| formula | symmetry | case | functional | magnetization M [μB per atom] |
|---|---|---|---|---|
| FGdO | P4/nmm | - | TASK | 2.33 |
| Sr2Mn2OTe2F2 | I4/mmm | -1.5% uniaxial strain along [110], other dimensions held | PBEsol | 0.00 |
| Br6VZr | P-31m | at 4.5 GPa | PBEsol+SOC | 0.00 |
| AlCoF6 | R-3 | - | PBEsol+SOC | 0.50 |
| MnSeF | P3m1 | +2.25% shear strain between [11-20] and [1-100] | r²SCAN+SOC | 1.33 |
| AlFeRu2 | R-3m | - | MS2 | 0.00 |
| Cu2NiRh | Pmm2 | - | AM05 | 0.23 |
| L12 CrNi3 | Pm-3m | +2% uniaxial strain along [001], other dimensions held | HSE06 | 1.32 |